Q: What does rev-vdW-DF2//r2SCAN+rVV10 give for the reaction [CH3O]* + Hf(NMe2)4 → NMe2* + [CH3O]Hf(NMe2)3 (Hf(NMe2)4 = tetrakis(dimethylamido)hafnium) at a full inhibitor layer of trimethoxy(propyl)silane (bound by Si(nPr)(OMe)3 → SiC5H13O2* + CH3O*; 1.7 per nm²), less one molecule per cell, on clean TiN(100) (lateral cell area: 1.78 nm²) (remark: not checked against measurements; from a constrained structure, not a true saddle; its electronic state is in doubt; the constraint may raise the top; the products lie above the transition state)?
A: The E_TS relative to the separated reactants is -0.36 eV.